We ran LAK on r2SCAN geometries on a Ga atom (bonded to 4 O; 2.85 Å from the defect) at interstitial H (charge -1; as H on metal; nearest metals Zn at 1.6 Å, Ga at 1.8 Å, Ga at 2.7 Å, Ga at 2.8 Å and Ga at 2.8 Å) in amorphous oxide of Ga and Zn in the atomic ratio 5:1 (remark: such values missed their lab check; a learned potential made the glass; usually not the lowest form at this charge) and found that its NQCC C_Q for Ga-71 is 24.6 MHz. When a Ga atom (bonded to 4 O; 3.63 Å from the defect) at interstitial H (charge -1; as a hydroxyl; nearest metals Ga at 2.4 Å, In at 2.7 Å, Ga at 2.8 Å, Ga at 3.1 Å and Ga at 3.2 Å) in amorphous In-Ga oxide (In:Ga = 1:2) is calculated with HSE06 on r2SCAN geometries (remark: such values missed their lab check; a learned potential made the glass; metals trap two of the electrons, and in HSE06 such forms are almost never as stable as charge +1; includes a lasting rearrangement of the glass), the NQCC C_Q for Ga-71 is -20.8 MHz.